First-principles data

According to PBE0, PbNa6O5 in I4mm has a computed E_LUMO − E_HOMO of 3.172 eV. According to GGA-PBEsol, SbSe26 in C2 has a computed E_LUMO − E_HOMO of 0.000 eV.